Simulation summary

Compound & Space group & Case & Method & Quadrupole coupling constant of ⁶⁷Zn [MHz] & Quadrupolar asymmetry parameter η$_Q$ & Atomic spin population (Voronoi partitioning) [electrons] & Atomic s spin population ρ$_s$ (PAW sphere) [electrons] & Atomic p spin population ρ$_p$ (PAW sphere) [electrons] & d-orbital spin population in the atom's PAW sphere [electrons] \\
\hline
IGZO & P2/m & F–Al complex (F$_{\mathrm{i}}$–Al$_{\mathrm{Ga}}$), Ga and Zn ordered in rows, charge 0, spin 1/2, about C1 symmetry, nucleus: Zn with 5 O at 1.96 to 2.20 Å, 2.2 Å from the atom with the most spin & HSE06 & -8.03 & 0.42 & -0.001 & -0.005 & -0.006 & 0.010 \\